Formula & Space group & Method & Result \\
\hline
Ba2Au5Ga4 & Fmmm & r²SCAN & imaginary part of the interband dielectric function at 0.5 eV 78; imaginary part of the interband dielectric function at 0.75 eV 47; imaginary part of the interband dielectric function at 1 eV 32; imaginary part of the interband dielectric function at 1.25 eV 25; imaginary part of the interband dielectric function at 1.5 eV 19; imaginary part of the interband dielectric function at 2 eV 15 \\
SrSnBr$_4$ & C2/m & r2SCAN+rVV10 shifted to the HSE06 gap & refractive index at 589 nm for light polarized almost perpendicular to the bc plane 2.06; refractive index at 589 nm at 3° to the c axis 2.15; refractive index for 589 nm light polarised parallel to the b-axis 2.15 \\